DFT results

Calculations on Ba3LaBi3 [R3c] (no spin) with DFT (PBE) yield a formation energy per atom of -1.01 eV per atom. With DFT (PBE), we obtain for LaCa$_{2}$Ba$_{3}$Si$_{3}$ [P4/nmm, #129] a formation energy per atom of -0.41 eV per atom. Calculations on Zn$_{2}$Rh$_{3}$Ge [P$\bar{3}$m1, #164] with r2SCAN meta-GGA yield a formation energy per atom of -0.57 eV per atom. With r2SCAN meta-GGA, we obtain for CsCl-type LaAg [Pm-3m] a formation energy per atom of -0.26 eV per atom. Calculations on InBaSiH [R3m, #160] with r²SCAN+rVV10 yield a formation energy per atom of -0.45 eV per atom. Calculations on CaSiN$_{2}$ [I$\bar{4}$2d, #122] with r2SCAN meta-GGA yield a formation energy per atom of -1.43 eV per atom. Experiment gives CuI (marshite, F-43m) a formation enthalpy of -67.8 kJ/mol, or -0.351 eV/atom (298 K). Calculations on wurtzite CuI [P63mc] with r²SCAN+rVV10 yield a formation energy per atom of -0.17 eV per atom. Calculations on HfTl [P-3m1] with r2SCAN meta-GGA yield a formation energy per atom of 0.09 eV per atom. Calculations on AcPt2Pb2 [P21/m] with r2SCAN meta-GGA yield a formation energy per atom of -0.71 eV per atom. Calculations on LaIr4B4 [P42/n] with r2SCAN meta-GGA yield a formation energy per atom of -0.64 eV per atom. With r²SCAN+rVV10, we obtain for InTlBr$_{4}$Cl$_{2}$ [C2, #5] a formation energy per atom of -0.93 eV per atom. Calculations on Pt$_{2}$CsSi [R$\bar{3}$m, #166] with DFT (PBE) yield a formation energy per atom of -0.39 eV per atom.